Simulation summary

- Cs2CuF6K double perovskite, -2.4% biaxial strain in the (111) plane, other dimensions held: AK13 highest spin moment of any atom 1.124 μB
- Li2RuBr6 (space group R-3): DFT-PBEsol highest spin moment of any atom 1.427 μB
- Sr2FeNbO6 (space group Fm-3m): DFT-r2SCAN (remark: not the ground state) highest spin moment of any atom 4.064 μB